Hf2VS4Te2 in C2/m, nanosheet, 1L; PBEsol+DMFT; maximum long-time d-shell magnetic moment in the paramagnetic phase: 1.840 Bohr magnetons; largest instantaneous d-shell magnetic moment: 2.323 Bohr magnetons; quasi-particle mass in units of the bare band mass: 3.109
Y3NiAl3Ge2 in P-62m; r2SCAN; ΔHf: -0.82 eV atom⁻¹
(001)-oriented Fe2Pd8Al surface in C2/m, 5.8 Å thick film; r2SCAN; work function Φ: 4.44 eV
NiAs-type MgTe in P63/mmc, Y substituting for Mg, 1 in 18; HSE06 (remark: doubtful); total magnetic moment per cell: 0.500 Bohr magnetons; largest single-site spin moment (m_max): 0.154 Bohr magnetons